Simulation summary

When AlCrCu$_2$O$_4$ (space group C2/m) is calculated with GGA-PBEsol, the mean distance d$_{avg}$ of the 6 nearest atoms from the Al site is 1.916 Å.